- amorphous Si3N4 with 4.3 NH2 and 4.3 NH per nm², F atom (bonded to Si of the surface; the lower in binding energy of 2 such) of reacted F2 (split into 2 × F (on Si)), coverage 0.86 per nm²: r2SCAN+rVV10 (remark: one small patch, and a learned potential made the glass; the surface is metastable, as it has a lower form; other products may be lower) bond length F-Si (to the surface) 1.61 Å, height above the adsorbate-free surface's top heavy atom -0.3 Å
- diamond cubic Si in Fd-3m, Au on Si's site next to interstitial F, charge +2, Cs but nearly C3v symmetry: PBEsol at r2SCAN's lattice bond length F-Si (at the defect, 64-site cell, one k-point) 1.638 Å
- amorphous SiO₂ with 4.1 OH groups/nm², F atom (bonded to Si of the surface) of reacted WF6 (split into F5W (on O) and F (on Si)), at a coverage of 0.69/nm²: r2SCAN+rVV10 (remark: one small patch, and a learned potential made the glass; the surface is metastable, as it has a lower form; other products may be lower) bond length F-Si (to the surface) 1.59 Å, height above the adsorbate-free surface's top heavy atom -2.4 Å
- 4H-SiC, nearest-neighbor N_C–F_C pair, 4H polytype, 0 charge state, C1 symmetry: PBEsol at r2SCAN's lattice bond length F-Si (the shortest at the defect) 1.663 Å, mean distance from N to 3 Si neighbours (for the defect's N) 1.776 Å